{"formula": "Sr3SiO5", "sg": "I4/mcm", "case": "(100) surface, ending in Sr over 2 O", "xc": "DFT (r2SCAN)", "remark": "The ionisation energy lies outside the usual range, so it may be wrong", "outer atoms move out from slab middle (Sr) [Å]": -0.34}
{"formula": "monoclinic Ga2O3", "case": "carbon replacing oxygen complexed with nitrogen replacing oxygen (C_{O}–N_{O})", "xc": "hybrid DFT (HSE06)", "remark": "C_O–N_O(+4) may not be converged; the host may rearrange around C_O–N_O(+4)", "transition level above valence band (+4/+3) [eV]": 0.45, "transition level below conduction band (+4/+3) [eV]": 3.74}
{"formula": "Bi6ZnO7(PO4)2", "sg": "C2", "case": "bismuth self-interstitial (Bi_{i})", "xc": "r²SCAN with HSE06 band edges", "remark": "further charges may be stable", "zero phonon line (hole capture at charge +2) [eV]": 2.34, "relaxation energy (hole capture at charge +2) [eV]": 1.43, "mean phonon energy (hole capture at charge +2) [meV]": 34, "classical barrier to nonradiative capture (hole capture at charge +2) [eV]": 0.15, "emission peak if radiative (hole capture at charge +2) [eV]": 0.91, "emission width at 300 K (hole capture at charge +2) [eV]": 0.68}
{"formula": "Cu2MgSiSeS3", "sg": "Cm", "case": "interstitial hydrogen (H_{i})", "xc": "hybrid DFT (HSE06)", "remark": "further charges may be stable", "transition level above valence band (+1/-1) [eV]": 1.20, "transition level below conduction band (+1/-1) [eV]": 1.49}